Computed values

ThRuTe (F-43m); r²SCAN; net moment 0.00 μB/atom
gamma-TiH (P42/mmc, No. 131); r²SCAN with the coupling to phonons; Sommerfeld coefficient γ in r2SCAN 2.45 mJ/(mol K²)